Calculated properties

| Crystal | Space group | Theory | Remark | Formation energy [eV per atom] | experiment |
|---|---|---|---|---|---|
| Mg6S3OSe2 | P1 | DFT-PBEsol | - | -1.5 | - |
| AsIrSe | P2_13 | TPSS | doubtful: it includes the strain energy of another functional's geometry | -0.5 | - |
| AlB2 | P6/mmm | hybrid DFT (HSE06) | doubtful: it includes the strain energy of another functional's geometry | -0.1 | formation enthalpy = -67 kJ/mol (hexagonal) |
| In3Ga2Al2Sb7 (indium gallium aluminum antimonide) | I-4m2 | DFT (LDA) | doubtful: it includes the strain energy of another functional's geometry | -0.1 | - |
| Ag2Ga5Al | I4/mmm | DFT-PBEsol | - | 0.0 | - |
| Sc4In3N7 | R3m | optB88-vdW | doubtful: it includes the strain energy of another functional's geometry | -1.1 | - |
| intermetallic YHf2Rh3 | P4/mmm | MS-B86bl | - | -0.9 | - |
| Pb4Se4SnTe | R3m | rVV10 | - | -0.5 | - |
| ZrTi2CdIn2 | I4/mmm | hybrid DFT (HSE06) | - | -0.2 | - |
| intermetallic LiNbRhIn | F-43m | PET-MAD-S 1.6+D3(BJ) (machine-learned potential) | - | -0.4 | - |
| As3Ga3In2N2 | Imm2 | DFT-PBEsol | - | 0.0 | - |
| ordered CdS0.25Se0.5Te0.25 | P4/mmm | DFT (LDA) | doubtful: it includes the strain energy of another functional's geometry | -0.4 | - |